Calculated properties

According to r2SCAN ΔSCF on r2SCAN+rVV10 geometries, a surface Zr atom (bonded to 6 O, and to S of the adsorbate; 1.1 Å below the adsorbate-free surface's top heavy atom) beside intact adsorbed H2S on clean monoclinic ZrO2(-111) slab (coverage = 0.75/nm2) (remark: its lab check passed, but had no case like this; at best metastable, as a reacted form is lower; less sure for a transition metal in a compound) has a Zr 3d5/2 chemical shift referenced to the substrate's own Zr 3d5/2 line of 0.15 eV, an initial-state contribution to the substrate-referenced zirconium 3d5/2 binding-energy shift of 0.16 eV and a final-state contribution to the Zr 3d5/2 core-level shift relative to the substrate peak of -0.01 eV.